Simulation summary

Ca2ErTaO6 (P21/c), (001) surface
functional: band alignment (HSE06, as a correction to r²SCAN)
remark: from the mean of two faces 1.2 eV apart; about 1.0 eV more on a face of like energy
limiting barrier from GaAs by HSE06 at the most stable face: 1.11 eV

YHfTaO6 (P2_12_12_1, No. 19), (201)-oriented surface, against: GaAs
functional: band alignment (HSE06, as a correction to r²SCAN)
remark: about 0.6 eV less on a face of like energy
limiting barrier from GaAs by HSE06 at the most stable face: 2.13 eV

Ra3Mo2O9 (R-3m, No. 166), (0001)-oriented surface
functional: band alignment (HSE06, as a correction to r²SCAN+U)
remark: about 0.7 eV more on a face of like energy; the crystal distorts in a learned potential
limiting barrier from GaAs by HSE06 at the most stable face: 0.02 eV

Sc2HfO5 (C2/c, No. 15), (10-1)-oriented surface, against: GaAs
functional: band alignment (HSE06, as a correction to r²SCAN)
remark: about 0.4 eV less on a face of like energy
limiting barrier from GaAs by HSE06 at the most stable face: 1.79 eV

Ca2HfGeO6 (P2_1/c, No. 14), (001)-oriented surface, against: GaAs
functional: band alignment (HSE06, as a correction to r²SCAN)
remark: from the mean of two faces 1.8 eV apart; about 1.3 eV more on a face of like energy
limiting barrier from GaAs by HSE06 at the most stable face: 1.15 eV

CaYNiTaO6 (P2_1, No. 4), (001)-oriented surface, against: GaAs
functional: band alignment (HSE06, as a correction to r²SCAN+U)
remark: from the mean of two faces 1.5 eV apart; about 0.9 eV more on a face of like energy
limiting barrier from GaAs by HSE06 at the most stable face: 0.78 eV